r2SCAN+rVV10 run on 50.4Ta2O5-45ZrO2-4.7La2O3 glass (mol%) (remark: a learned potential made the glass) finished: volumetric mass density = 7.003 g/cm³, elastic modulus = 99.258 GPa, average cation coordination number = 6.022, avg. bond length = 2.057 Å, formation energy per atom = -3.238 eV atom⁻¹
r2SCAN+rVV10 run on amorphous Ge38Te34Se28 (remark: a learned potential made the glass) finished: volumetric mass density = 4.988 g/cm³, elastic modulus = 21.667 GPa, average number of nearest neighbors per atom = 2.713, avg. bond length = 2.534 Å, formation energy per atom = -0.054 eV atom⁻¹